HSEsol run on AsCl₂Hg₂ in C2/m, neutral point defect Vac_As (site 2 of 2), supercell of 40 atoms (remark: doubtful) finished: calculated largest spacing between adjacent energy levels near the Fermi level = 1.319 eV, net μ_spin per cell = 1 μB
vdW-DF2 run on OPdSc₃ in Cmcm, neutral point defect Vac_Sc (14-fold site), supercell of 30 atoms finished: mean density of states in a window of roughly ±0.4 eV centred on EF = 0.865 states/eV per atom
rev-vdW-DF2 run on HfVGe in P4/nmm, (100) surface, 11.0 Å film (remark: doubtful: it includes the strain energy of another functional's geometry) finished: surface energy per unit area = 2.6 J/m^2
PBEsol run on AgBr₃ClCs₂Li in P4mm (remark: doubtful: the cell and its end members may not have kept one structure) finished: excess enthalpy over a mechanical mixture of P4mm Cs₂LiAgBr₄ and P4mm Cs₂LiAgCl₄ = 0.602 meV/atom
GFN1-xTB (tight binding) run on C₈Si₇Sn in Fmm2, point defect Ge_Si (site 1 of 3), 1 out of 14 finished: calculated largest spacing between adjacent energy levels near the Fermi level = 1.960 eV, calculated HOMO-LUMO gap = 1.960 eV
HSE06 run on C₂Cr₃Hf₄N₅ in R3m finished: maximum spin magnetic moment on a single atom = 2.724 μB
MACE-MPA-0 (machine-learned potential) run on Co2CuAg4Al in P4mm finished: Hill-averaged shear modulus GH = 41.50 GPa, VRH-averaged elastic modulus E = 110.4 GPa, maximum phonon frequency at Γ (simulation cell) = 265.0 cm^-1, Poisson's ratio (Hill) = 0.330, speed of sound (longitudinal, polycrystalline) = 4.279 km/s, transverse wave speed cT in a polycrystalline solid = 2.157 km/s
TASK run on Ga4AlP3Sb2 in Cm, neutral P-on-Ga antisite (site 2 of 4), 30-atom cell finished: calculated largest spacing between adjacent energy levels near the Fermi level = 0.809 eV, calculated HOMO-LUMO gap = 0.809 eV
r²SCAN+D3(BJ) run on O₈Sn₇Zn in Amm2 finished: cell parameter a = 3.797 Å, unit-cell parameter b = 7.572 Å, unit cell dimension c = 19.10 Å
PBEsol+DMFT run on Cs2FeNiC6N6 in Fm-3m, neutral Cs vacancy, 32-atom cell finished: long-time d-shell moment in the paramagnet (maximum over sites) = 1.711 μB, max. instantaneous d moment = 1.795 μB
PBEsol run on AgIn₂MnS₄ in I4̄2m finished: mean density of states in a window of roughly ±0.4 eV centred on EF = 0.307 states/eV per atom, spin polarization near EF = -57.48 %, maximum spin magnetic moment on a single atom = 3.717 μB
PBEsol+SOC run on FeMnPtTi in F4̄3m finished: calculated VBM–CBM gap = 0.0 eV
r2SCAN run on S₃SeZr₈ in Imm2 finished: excess enthalpy over a mechanical mixture of P63/mmc Zr₂S and P63/mmc Zr₂Se = 6.296 meV/atom
r2SCAN run on As₂F₁₂Mn, neutral point defect Vac_F (site 5 of 6) in a sheet, supercell of 45 atoms finished: calculated largest spacing between adjacent energy levels near the Fermi level = 2.223 eV, calculated HOMO-LUMO gap = 0.076 eV
HSE06 run on BaCrO₄Sr in P2₁/m, (100) face, 11.1 Å thick layer finished: E_vac − E_CBM = 2.0 eV
SG4 run on Mg₅Zr₄ in I4/mmm finished: mean density of states in a window of roughly ±0.4 eV centred on EF = 0.822 states/eV per atom